Computed values

Compound, Space group, System, Functional, Remark, Maximum S²σ/τ at 300 K [×10¹⁰ W/(m K² s)], Maximum S²σ/τ at 600 K [×10¹⁰ W/(m K² s)], Maximum S²σ/τ at 900 K [×10¹⁰ W/(m K² s)]
lanthanum gallium selenide (La5GaSe8), I-4, positive charge carriers (holes), HSE06+SOC, -, 9.7, 20, 25
silver hafnium vanadium oxide (AgHfVO5), C2/c, n-type conduction, r2SCAN+SOC, -, 8.2, 15, 16
Mg2Ir5AlB2, P4/mbm, holes, r2SCAN+SOC, "The undoped crystal's own electrons and holes change the coefficient by 10 μV/K or more up to 10²¹ per cm³ at 300 K, up to 10²¹ at 600 K and up to 10²¹ at 900 K, and the second set's often at heavier doping and lower temperature too. Those values hang on the overlap, and on giving electrons and holes the same relaxation time. r2SCAN can close a real gap", 1.4, 2.8, 4.7
lanthanum vanadium oxide (LaV3O9), C2221, positive charge carriers (holes), r2SCAN+SOC, -, 14, 18, 17